Simulation summary

crystal  symmetry  method  formation energy referenced to the Pmm2 phases of Mg₃ZnSe₃Te and Mg₃ZnS₃Te [meV atom⁻¹]
Mg₆Zn₂Se₅STe₂  No. 42  HSE06  -0.430